DFT results

r²SCAN+rVV10 gives a P-3m1 SnS2(0001)/Fm-3m KBr(100) junction a work of separation of 0.210 J/m², a shortest distance across of 3.57 Å and an interface dipole of 0.192 eV.
r²SCAN+rVV10 gives a P-3m1 Pr2O2S(0001)/Pm-3m BaSnO3(100) junction a work of separation of 1.49 J/m², a shortest distance across of 2.00 Å and an interface dipole of 0.00871 eV.
r²SCAN+rVV10 gives P63/mmc Mo2GaC(0001) on Pm-3m ErMg(110), fit 3 a work of separation of 3.63 J/m², a shortest distance across of 2.80 Å and a contact potential of 0.929 eV.
r²SCAN+rVV10 predicts that Pm-3m TiIr3(110) on F-43m GaSb(110), fit 2 (remark: this method failed a lab check: work of separation) has a work of separation of 2.92 J/m².